DFT results

Formula & Space group & Case & Theory & Result \\
\hline
CoMoTeO6 & P21212 & - & r2SCAN+U+rVV10 & layer electron affinity 4.73 eV; layer thickness between outermost nuclei 7.50 Å; layer spacing in the crystal 8.76 Å; shortest contact between layers 2.86 Å \\
NiCu & R-3m & (10-11) surface, ending in Cu over Ni & r2SCAN & outer atoms move out from slab middle (Cu) -0.06 Å \\